Hf3ZrO8 [Pmm2, No. 25], neutral Li interstitial defect, 24-atom host supercell by DFT-PBEsol (remark: doubtful) → total magnetization of the cell 0.083 μB, largest local spin magnetic moment μ_spin 0.047 μB
Cs2SnCl6 [Fm-3m, No. 225] by DFT (LDA) → lattice constant a 9.984 Å, mass per unit volume 3.986 g/cc, average nearest-neighbor distance 2.675 Å, minimum interatomic distance 2.431 Å; vs experiment: a = 10.35 Å (K2PtCl6 type)
AlIn3N4 [P-43m, No. 215] by PBE+D2 → calculated E_g 0.53 eV
MgAg [R-3m], (11-20) surface, 4.5 Å film by DFT (LDA) → γ_surf 1.05 J m⁻²
4Ha-NbSe2 by MACE-MPA-0 (machine-learned potential) (remark: doubtful: it includes the strain energy of another functional's geometry) → formation enthalpy -0.83 eV per atom
TiNb2N3 [P21/m, No. 11], vanadium dopant on a Ti site, sublattice concentration 1/4 by DFT-r2SCAN → lattice constant a 2.951 Å, lattice parameter b 5.429 Å, c-axis length 7.789 Å, mean dopant-site bond length (CN = 6) 2.150 Å, per-atom volume change ΔV/V_0 -0.712 %
CrB-type NbB, (001) slab, 4.7 Å thin film by DFT-PBE (remark: doubtful: it includes the strain energy of another functional's geometry) → γ_surf 3.21 J m⁻²
Ni6GeSi [P4/mmm, No. 123], neutral Si monovacancy, 32-atom host supercell by DFT-PBE → total magnetization of the cell 3.683 μB, largest local spin magnetic moment μ_spin 0.221 μB
Ta3Nb3Fe7 [R3m, No. 160] by DFT-PBE (remark: doubtful: it includes the strain energy of another functional's geometry) → Ta6Fe7–Nb6Fe7 mixing energy (R-3m endmembers as reference) 0.514 meV atom⁻¹
MnFeTe2 [P-3m1, No. 164], (11-20) slab, 4.1 Å thin film by DFT-PBEsol → total magnetic moment per atom 1.51 μB per atom
PtPdSi2 [Pmc21, No. 26] by r2SCAN+SOC → DOS within ~0.2 eV of E_F 0.234 states/eV per atom
CuCrS2 [R3m], (11-20) surface, 5.3 Å film by DFT-PBE → largest local spin magnetic moment μ_spin 2.880 μB